formula; space group; system; experimental value; theory; remark; result
cubic copper(223) slab; Fm3̄m; unreconstructed (111) vicinal; Cu (Fm-3m): work function 4.65 eV (clean metal electrode); r²SCAN+rVV10 on rescaled PBEsol geometries; not checked against measurements; vacuum work function 4.73 eV
the gas-phase reaction Al(CH3CH(CH3)O)(CH3)2 + SiH3NHSiH3 → Al(CH3CH(CH3)O)(N(SiH3)2)(CH3) + CH4; -; "second reactant: a molecular model of an imide bridge; surface modeled: silicon nitride"; -; CCSD(T)//ωB97X-D3(BJ); not checked against measurements; molar reaction enthalpy ΔrH at T = 298 K -113.2 kJ mol⁻¹
the reaction CHCCHCCCHCHO* + O* → CHCCHCCCHCO* + OH* on Ru(10-11); -; -; -; rev-vdW-DF2; not checked against measurements; ΔrE for separately adsorbed species -0.02 eV
an isolated pair of neutral Te and Hg atoms; -; lowest electronic state found, positive if the Hg end is positive; -; scalar-relativistic r²SCAN; -; permanent dipole moment (PDM) at R = 2.6 Å 0.68 D
gas-phase reaction Si(CH3)3(N(CH3)2) + cyclo[CH2SiH2CH2SiH2] → Si(CH3)3(CH2SiH2CH2SiH2N(CH3)2); -; "second reactant: a molecular model of a carbosilane ring of two Si; surface modeled: a low-k organosilicate"; -; PBE0-D3(BJ)//ωB97X-D3(BJ); not checked against measurements; molar reaction enthalpy ΔrH at T = 298 K -94.0 kJ mol⁻¹
alpha-quartz silicon(IV) oxide; P3₂21; defect pair of C replacing Si and Al replacing Si (C_Si–Al_Si), charge -1, C1 symmetry, local vibrational mode: the 3rd highest of 5, in a phonon gap; -; DFT (r2SCAN); -; "proportion of the vibrational mode's kinetic energy localised on the carbon of the defect 0.39; modal KE fraction (O neighbour, 1.42 Å from defect C) 0.20; modal KE fraction (O neighbour, 1.43 Å from defect C) 0.14; mode kinetic energy fraction on the larger contributor of 2 nearby Si atoms 0.06; modal KE fraction (O neighbour, 1.32 Å from defect C) 0.04; mode kinetic energy fraction on the smaller contributor of 2 nearby Si atoms 0.02"
BuSH adsorbed on W(110), with half a layer of O in threefold hollows (2×1); -; coverage 0.88 per nm², intact; -; rev-vdW-DF2; at best metastable, as a reacted form is lower in r2SCAN+rVV10; d_min(S_ads-W_surf) 2.45 angstrom
hydroxylated β-Ga2O3(010), with 5.8 terminal OH and 5.8 bridging OH per nm²; -; "surface O atom (bonded to H and Ga, and to Ga of the adsorbate; donating an H bond to O; 0.4 Å below the adsorbate-free surface's top heavy atom; one of 2 alike) beside the adsorbed product of the step (O)2GaEt* + H2O → (O)2Ga(OH)* + C2H6 (earlier: GaEt3 binds at O-H and loses Et as C2H6, then the grafted group loses Et as C2H6 to another O-H), coverage 0.73 per nm²"; -; HSE06 ΔSCF on r²SCAN+rVV10 geometries; "its lab check passed, but had no case like this; the product may have lower forms"; "binding energy Eb of the oxygen 1s level with respect to the vacuum level of the surface without adsorbates (calibrated to one measured line) 536.91 eV; O 1s binding energy shift relative to the substrate peak 1.15 eV"
bare Mo(110); -; "reaction Mo(cht)(CO)3 → Mo(cht)(CO)2* + CO* (Mo(cht)(CO)3 = tricarbonyl(cycloheptatriene)molybdenum) at a full inhibitor layer of pyridine (bound by pyridine → C5H4N* + ½ H2; 4.6 per nm²), 1.54 nm² cell, gas at 10 Pa"; -; transition-state theory on rev-vdW-DF2//r²SCAN+rVV10; "not checked against measurements; a spectator ligand has slipped on or left its metal; from a constrained structure, not a true saddle; the inhibitors move aside, over an unknown barrier; the top may be a constrained point on the way into the layer; with estimated vibrations"; "Arrhenius activation energy of the reaction from the adsorbed state at 250 °C 3.16 eV; log10(k/s⁻¹) from the adsorbed state at 250 °C -19.8; log10 of the backward rate constant (s⁻¹) at 250 °C -18.2; log10 of the probability of reaction per gas-surface collision at 250 °C -33.7"
vacancy-compensated Mg-doped Pca2₁ ZrO₂, Mg on 3.12% of cation sites and vacancies on 1.56% of O sites; -; (001) thin film under +2% biaxial strain, one quasirandom Zr₃₁MgO₆₃ supercell; -; DFT-PBEsol; not checked against measurements; "mean strain-clamped static permittivity, electronic plus ionic 28.7; out-of-plane static dielectric constant at fixed strain 30.0; average ion-clamped dielectric constant ε∞ 5.41; static dielectric constant along the long a axis at fixed strain 23.5; clamped static relative permittivity along b 32.6; static dielectric constant along the polar c axis at fixed strain 30.0"
bare RuAl (110) substrate; -; "F atom (bonded to Ta; F-Ta 1.87 Å) of intact adsorbed TaF5, θ = 1.00 nm⁻²"; -; RPBE ΔSCF on r²SCAN+rVV10 geometries; its lab check passed, but had no case like this; F 1s binding energy (referenced to the Fermi level, calibrated to one measured line) 684.73 eV
gas-phase dissociative ionization e⁻ + dmp → CH2NMe2 + C2H4⁺ + 2 e⁻; -; parent molecule: 3-dimethylaminopropyl radical; -; CCSD(T)//ωB97X-D3(BJ); not checked against measurements; thermochemical threshold Eth(0 K) 11.07 eV